According to r2SCAN-D4/SMD//B3LYP-D4, the aqueous cleavage of the Ge-O bond of GeCl(OH)2-OGeH3 (a cluster model of GeO2) by H2O2 (keeping its O-O bond) (3 further explicit waters, etchant at 1 mol/L, associative path) (remark: this method missed its lab check) has a Gibbs energy of the reactant complex relative to the separated reactants (25 °C) of 9.9 kJ/mol, a Gibbs energy of the first transition state relative to the separated reactants (Ge-O forms and H transfer, 25 °C) of 25.6 kJ/mol, a Gibbs energy of the first intermediate relative to the separated reactants (adduct, 25 °C) of 22.1 kJ/mol, a Gibbs energy of the second transition state relative to the separated reactants (H transfer, 25 °C) of 23.0 kJ/mol, a Gibbs energy of the second intermediate relative to the separated reactants (adduct, 25 °C) of 22.5 kJ/mol and a Gibbs energy of the third transition state relative to the separated reactants (Ge-O breaks, 25 °C) of 43.1 kJ/mol.
At the ωB97X-D3(BJ) level, gaseous ICl3⁺ (doublet, rearranged, cation of: iodine trichloride) shows a zero-point energy of 0.082 eV.
According to PBEsol on r2SCAN geometries, the intrinsic SF on (111) in cubic BAs (No. 216) (at a hole carrier density n_h of 2×10^20 cm^-3) (remark: not checked against measurements) has a fault energy of 28.0 mJ/m².
At the B2GP-PLYP-D3(BJ)//ωB97X-D3(BJ) level, loss of a neutral Bi atom on electron ionization of gaseous Bi(OH) to leave OH⁺ and 2 free electrons (remark: not checked against measurements) shows a thermochemical threshold energy at 0 K of 15.68 eV.
According to r2SCAN with semicore states, an O atom (bonded to 2 In and 1 Ga at 1.85 to 2.14 Å) in amorphous In-Ga-Zn oxide (In:Ga:Zn = 2:1:3) (defect-free, quenched sample 2) (remark: such values missed their lab check; a learned potential made the glass) has a quadrupole coupling C_Q of ¹⁷O of 4.49 MHz.
According to DFT-r2SCAN, an O atom (bonded to 3 In and 1 Ga; 3.12 Å from the defect) at an O vacancy (charge +2; the missing O was bonded to 1 In, 1 Ga and 1 Zn; nearest metals In at 2.5 Å, Zn at 2.7 Å, Ga at 2.8 Å, Zn at 3.0 Å and In at 3.1 Å) in low-density a-InGaZnO₄ (ρ = 5.24 g/cm³) (remark: such values missed their lab check; a learned potential made the glass) has a quadrupole coupling C_Q of ¹⁷O of -4.29 MHz and a field-gradient asymmetry η of 0.14.
According to r2SCAN + T-matrix and Boltzmann transport, a Hf-for-Ge substitution (Hf_Ge) in zinc-blende Ge₀.₅Si₀.₅ (ordered host, charge-neutral defect with hafnium relaxed off-center) (remark: this method missed its lab check; the real, disordered material conducts heat much less well) has a lattice thermal conductivity at 300 K (1e17 defects/cm³) of 126 W/(m K), a lattice thermal conductivity at 300 K (1e18 defects/cm³) of 113 W/(m K), a lattice thermal conductivity at 300 K (1e19 defects/cm³) of 71.5 W/(m K) and a lattice thermal conductivity at 300 K (1e20 defects/cm³) of 28.2 W/(m K).
According to rev-vdW-DF2, the reaction IrH(CO)4(g) + 9/4 O2(g) → Ir(s) + 4 CO2(g) + 1/2 H2O(g) (remark: this method missed its lab check, putting depositions too far uphill) has an electronic reaction energy of -11.40 eV, a reaction free energy with each gas at 1 bar (200 °C) of -11.60 eV, a reaction free energy with each gas at 1 bar (300 °C) of -11.67 eV and a reaction free energy with each gas at 1 bar (400 °C) of -11.75 eV.
At the DFT-r2SCAN level, yttrium on the copper sublattice at the γ_us configuration for (110) slip by 1/2[11̄0] in cubic Cu (No. 225) (remark: not checked against measurements; the reference site may not be converged) shows a segregation energy (on the site nearest the fault plane, negative if bound) of -0.686 eV.
According to HSE06+rVV10 on r2SCAN+rVV10 geometries, lone indium atom on a free-standing one-layer GaS membrane with one missing S atom in the top face (remark: the same calculation in r2SCAN+rVV10 missed its lab check) has a binding energy (at its deepest site, against the free atom, positive if bound) of 1.92 eV, an energy relative to the free atom (at the transition state for passing through) of 0.84 eV, an energy relative to an adatom on the pristine sheet (at its deepest site) of -1.08 eV and an energy relative to an adatom on the pristine sheet (at the transition state for passing through) of 1.67 eV.
According to harmonic transition-state theory on optB88-vdW//rev-vdW-DF2, the O-transfer step from adsorbed CHCO to the Mo(110) surface, CHCO* → CHC* + O* (remark: the same calculation in rev-vdW-DF2 missed its lab check on barriers) has a log10 of the forward rate constant in s⁻¹ (200 °C) of 5.7, a log10 of the forward rate constant in s⁻¹ (300 °C) of 7.0, a log10 of the forward rate constant in s⁻¹ (400 °C) of 7.9 and a log10 of the backward rate constant in s⁻¹ (300 °C, per site at unit coverages) of -10.3.
According to transition-state theory on optB88-vdW//r2SCAN+rVV10, the reaction O-H* + Ru(EtCp)2 → O-Ru(EtCp)* + EtCpH (Ru(EtCp)2 = bis(ethylcyclopentadienyl)ruthenium) at a full inhibitor layer of butylphosphonic acid (bound by BuPO3H2 + OH* → PC4H10O3* + H2O; 4.5 per nm²) on hydroxylated monoclinic ZrO2(-111), with 4.5 bridging OH per nm² (1.33 nm² cell, gas at 10 Pa) (remark: not checked against measurements; from a constrained structure, not a true saddle; the final products' energy is unknown; the reference layer relaxed to a lower form; with estimated vibrations) has a log10 of the net rate per site in s⁻¹, ignoring competing reactions (150 °C) of -107.8, a log10 of the net rate per site in s⁻¹, ignoring competing reactions (250 °C) of -87.6 and a log10 of the net rate per site in s⁻¹, ignoring competing reactions (350 °C) of -73.8.